Calculated properties

Task: estimate the GGA-PBEsol result for wurtzite-structure ZnO with 8.33% of its cation sites occupied by Ca ((0001) film, in-plane biaxial strain +3%, a single quasi-random Zn44Ca4O48 configuration, best (lowest) unconstrained path found for reversing P in 48 f.u.) (remark: not checked against measurements).
Answer: polarisation switching barrier 38.0 meV per formula unit

Task: estimate the r²SCAN result for rock salt ZnO with Na on 8.33% of the cation sites and Sc on 8.33% of the cation sites (stress-free, one quasi-random Zn40Na4Sc4O48 cell) (remark: the same calculation in r2SCAN+rVV10 missed its lab check).
Answer: E − Ewz 75.5 meV per formula unit

Task: estimate the GGA-PBEsol result for the band of the skeletal bend at Mo bonded to four F and three O (mixed with the Mo-F stretch of F bonded to Hf and Mo; skeletal bend at Hf bonded to two F and six O; one mode per cell) at the reacting site after the step O-MoF5* + H2O → O-MoF4(OH)* + HF (earlier: MoF6 binds at O-H and loses F as HF) on hydroxylated monoclinic HfO2(-111), with 2.3 terminal OH and 2.3 bridging OH per nm² (1.3 nm² cell) (remark: such values missed their lab check in r2SCAN+rVV10; other bonds also changed, which the equation doesn't show; the product may have lower forms; less sure, as it couples to atoms that were held).
Answer: band position (harmonic approximation) 350 1/cm

Q: What does PBEsol on r2SCAN+rVV10 geometries give for a shorted capacitor of polar (Pca21) Hf0.5Zr0.5O2 (001) between O-ended RuO2(100) electrodes (8 cation planes thick, ordered alloy, rutile RuO2 strained to fit the film, abrupt single-domain model, polarization counted from cubic fluorite, with 1/2 H added for each outermost cation at its top interface, polarized toward the top interface) (remark: the same calculation in HSE06 missed its lab check; an electrode reconstructed; sensitive to spin)?
A: The electron injection barrier at the electrode from which the polarization points away is 3.11 eV, the n-type SBH (polarization into the interface) is 1.89 eV, the Φp (P pointing away from the interface) is 0.92 eV and the Schottky barrier for holes ΦBp (P toward the contact) is 2.14 eV.

Task: estimate the DD-PBE0 on r2SCAN+rVV10 geometries result for perovskite-phase SrZrO3 with 1 zinc and 2 tantalum co-substituted for zirconium in every 8 formula units (lowest-energy configuration found, relaxed to zero stress, space group P-1) (remark: not checked against measurements).
Answer: calculated band-gap energy 4.62 eV

Q: What does r2SCAN+rVV10 give for one N atom on free-standing graphene with a six-atom hole (one ring) whose 6 rim atoms each carry one H (at a site where it displaces an atom of the sheet) (remark: bonds of the sheet break open)?
A: The distance from the midplane of the sheet is 1.17 Å, the lateral distance from the defect center is 1.86 Å, the shortest guest–sheet N–H distance is 1.02 Å and the shortest guest–sheet N–C distance is 1.30 Å.

Task: estimate the r2SCAN on HSE06 geometries result for O on N's site next to a vacancy of B in BN (space group F-43m) (charge -1, spin 1/2, about Cs symmetry, nucleus: N with 4 B at 1.56 to 1.59 Å, 2.44 Å from the atom with the most spin) (remark: in a test radical the isotropic part was over 25% off the all-electron value).
Answer: isotropic part of the nitrogen-14 hyperfine tensor 7.50 MHz and ¹⁴N dipolar HFCC A_dip (A∥ = A_iso + 2A_dip) 2.34 MHz

Task: estimate the DD-PBE0 on HSE06 geometries result for interstitial Mn in diamond-cubic Ge (space group Fd-3m) (at the measured lattice, charge +2, spin 5/2, about Td symmetry, nucleus: Ge with 4 Ge at 2.44 to 2.45 Å, 5.02 Å from the atom with the most spin, mean of 4 alike) (remark: the isotropic part lacks core polarization).
Answer: isotropic hyperfine coupling A_iso of the ⁷³Ge nucleus -1.04 MHz and anisotropic ⁷³Ge hyperfine coupling constant b (A∥ = a + 2b) -0.27 MHz